Calculated properties

RPBE//r2SCAN+rVV10 gives the ligand transfer F* + HI → I* + HF, which hands I to a top Al atom (originally bonded to 5 F) on alpha-AlF3(11-20) (A = 1.39 nm² per surface cell) (remark: not checked against measurements) a relative energy of the most stable bound configuration found, referenced to the separated reactants of -0.19 eV and an energy of the separated products relative to the most strongly bound state found of 0.76 eV.

RPBE//r2SCAN+rVV10 predicts that the ligand transfer F* + AlCl(CH3)2 → Cl* + AlF(CH3)2, which hands Cl to a top Sc atom (originally bonded to 5 F) on 5-fold site on the ScF3(100) surface (A = 1.62 nm² per surface cell) (remark: not checked against measurements) has a relative energy of the most stable bound configuration found, referenced to the separated reactants of -1.45 eV and an energy of the separated products relative to the most strongly bound state found of 1.57 eV.

HSE06-D3(BJ)//r2SCAN+rVV10 gives the ligand transfer F* + SiF2Cl2 → Cl* + SiF3Cl, which hands Cl to a top La atom (originally bonded to 9 F) on LaF3 (0001) surface (A = 1.33 nm² per surface cell) (remark: not checked against measurements) a relative energy of the most stable bound configuration found, referenced to the separated reactants of -1.61 eV.